[r²SCAN+DMFT at 600 K with a fixed double counting] hexagonal ErCoGe (P6̄2m), double counting: fixed, bands: r2scan, kelvin: 600 (remark: with mostly assumed scattering): paramagnetic-state electron thermal conductivity at 600 K from dynamical mean-field theory = 11.0 W/m·K
[r²SCAN+DMFT at 600 K] SrLaTiO4 (I4mm), double counting: following, bands: r2scan, kelvin: 600 (remark: with mostly assumed scattering): paramagnetic-state electron thermal conductivity at 600 K from dynamical mean-field theory = 6.9 W/m·K
[r²SCAN+DMFT at 600 K with a fixed double counting] rhombohedral Th₂Mn₆NiPtP₂₄ (R3̄), double counting: fixed, bands: r2scan, kelvin: 600 (remark: with mostly assumed scattering): paramagnetic-state electron thermal conductivity at 600 K from dynamical mean-field theory = 3.5 W/m·K
[r²SCAN+DMFT at 600 K with a fixed double counting] cubic MnGa₂Al₂ (Pn3̄m), double counting: fixed, bands: r2scan, kelvin: 600 (remark: with mostly assumed scattering): paramagnetic-state electron thermal conductivity at 600 K from dynamical mean-field theory = 20.1 W/m·K